compound	symmetry	system	theory	remark	result	expt.
AlGa₃As₄	Pmm2, no. 25	Si_Ga center (site 2 of 2), 8.33% Si doping	DFT-PBEsol	-	computed maximum bandgap in the neighbourhood of the Fermi energy 0.678 eV; computed HOMO-LUMO energy gap ΔEHL 0.000 eV	Ga0.75Al0.25As (alloy, F-43m): band gap = 1.81 eV (film, 300 K, direct, reflectivity)
open-framework Si (Si24)	-	-	GFN1-xTB (tight binding)	-	computed maximum bandgap in the neighbourhood of the Fermi energy 0.476 eV; computed HOMO-LUMO energy gap ΔEHL 0.476 eV	band gap = 1.3 eV (open-framework Si24, quasidirect)
Sr₂GeO₄	P2₁/c, no. 14	-	DD-RSH-CAM	-	computed maximum bandgap in the neighbourhood of the Fermi energy 7.489 eV; computed HOMO-LUMO energy gap ΔEHL 7.489 eV	-
BiGaPt₂Zr₂	I4̄2d, no. 122	Hg_Ga center, 1 out of 4	DFT-HSE06	-	computed maximum bandgap in the neighbourhood of the Fermi energy 1.011 eV; computed HOMO-LUMO energy gap ΔEHL 0.000 eV	-
Ga₃Pb₃Ge₂SbO₁₄	P321, no. 150	neutral Sb_Ga center, cell size N_atoms = 46	TASK	-	computed maximum bandgap in the neighbourhood of the Fermi energy 3.975 eV; computed HOMO-LUMO energy gap ΔEHL 3.975 eV	-
SnGeSi₆	Pmm2, no. 25	-	DFT-HSE06	-	computed maximum bandgap in the neighbourhood of the Fermi energy 0.796 eV; computed HOMO-LUMO energy gap ΔEHL 0.796 eV	-
ZnCu₂SiS₃Se	Cm, no. 8	Ag_Cu center, 1 out of 8	DFT-HSE06	-	computed maximum bandgap in the neighbourhood of the Fermi energy 2.254 eV; computed HOMO-LUMO energy gap ΔEHL 2.254 eV	-
CdPb₄STe₄	C2/m, no. 12	neutral Va_Pb center (next to 6 Te), cell size N_atoms = 30	DFT-HSE06	doubtful: the moment doesn't fit the electron count, so bands are partly filled on this k-mesh	computed maximum bandgap in the neighbourhood of the Fermi energy 1.007 eV; computed HOMO-LUMO energy gap ΔEHL 0.000 eV; net spin magnetisation per cell 1.5 Bohr magnetons; highest spin magnetic moment among all atomic sites 0.153 Bohr magnetons	-
SnZn₄GeO₈	C2/m, no. 12	neutral Va_O center (next to 1 Sn and 3 Zn), cell size N_atoms = 28	DFT-r2SCAN	-	computed maximum bandgap in the neighbourhood of the Fermi energy 1.700 eV; computed HOMO-LUMO energy gap ΔEHL 1.700 eV	-
Cd3ZnSe2Te2	Pm	Al substituting for Cd (site 2 of 3), 1 in 12	BEEF-vdW	-	computed maximum bandgap in the neighbourhood of the Fermi energy 0.292 eV; computed HOMO-LUMO energy gap ΔEHL 0.000 eV	-
HgCd₂S₃	P1, no. 1	Bi_Cd center (site 2 of 3), 1 out of 12	DFT-PBEsol	-	computed maximum bandgap in the neighbourhood of the Fermi energy 0.831 eV; computed HOMO-LUMO energy gap ΔEHL 0.000 eV	-
MnMgO₂	C2/m, no. 12	neutral Va_Mg center, cell size N_atoms = 32	DFT-HSE06	doubtful	computed maximum bandgap in the neighbourhood of the Fermi energy 1.648 eV	-